According to r2SCAN meta-GGA, RbSO3F (Pnma, orthorhombic) has an effective mass of holes in the a direction of 8.3 m_0 and an effective mass of holes in the b direction of 29 m_0.

According to r2SCAN+rVV10, Cs3Nb2Br9 (P63/mmc) has an effective mass of holes in the a–b plane of 2.6 m_0.

At the r2SCAN+rVV10 level, Al2Se2S (I41md, tetragonal) shows an effective mass of holes in the a–b plane of 0.46 m_0 and a hole effective mass along the c axis of 8.3 m_0.

According to r2SCAN meta-GGA, Ac3Ta2O2N5 (I4/mmm, tetragonal) has an effective mass of holes in the a–b plane of 0.70 m_0.

According to r2SCAN meta-GGA, CuIn2S3Cl (R-3m, rhombohedral) has an effective mass of holes in the a–b plane of 1.1 m_0 and a hole effective mass along the c axis of 7.3 m_0.

According to r2SCAN meta-GGA, RaZnPH (P3m1, trigonal) has an effective mass of holes in the a–b plane of 0.60 m_0 and a hole effective mass along the c axis of 4.1 m_0.

At the r2SCAN+U+rVV10 level, (O2)Mn2F9 (C2/c, monoclinic) shows a hole effective mass along the c axis of 41 m_0 and an effective mass of holes in the b direction of 50 m_0.

At the r2SCAN+rVV10 level, C4H2CdN2O2 (C2/c) shows a hole mass m_h at 8 degrees from [10−1] of 1.3 m_0, a hole mass m_h at 19 degrees from [101] of 9.8 m_0 and an effective mass of holes in the b direction of 29 m_0.

According to r2SCAN meta-GGA, BiTa3O9 (P21/m) has an effective mass of holes in the b direction of 1.7 m_0, a hole mass m_h at 21 degrees from [10−1] of 2.2 m_0 and a hole mass m_h at 3 degrees from [101] of 3.1 m_0.

At the r2SCAN+rVV10 level, K2Na2ZnAs2 (R-3m, rhombohedral) shows an effective mass of holes in the a–b plane of 3.2 m_0 and a hole effective mass along the c axis of 4.1 m_0.

At the r2SCAN+U level, FeAu2ScO6 (C2/c, monoclinic) shows an effective mass of holes in the b direction of 1.0 m_0, a hole effective mass along the c axis of 7.2 m_0 and a hole effective mass perpendicular to the bc plane of 26 m_0.

According to r2SCAN+rVV10, CsRbSrI4 (I4mm, tetragonal) has an effective mass of holes in the a–b plane of 3.6 m_0 and a hole effective mass along the c axis of 1.9 m_0.